Computed values

Crystal, System, Functional, Seebeck coefficient at 900 K and a carrier concentration of 1e+18 cm⁻³ [μV K⁻¹], Seebeck coefficient at 900 K and a carrier concentration of 1e+19 cm⁻³ [μV K⁻¹], Seebeck coefficient at 900 K and a carrier concentration of 1e+20 cm⁻³ [μV K⁻¹], Seebeck coefficient at 900 K and a carrier concentration of 1e+21 cm⁻³ [μV K⁻¹]
spinel N₄Si₃, electrons, HSE06 + spin-orbit coupling, -610, -412, -221, -75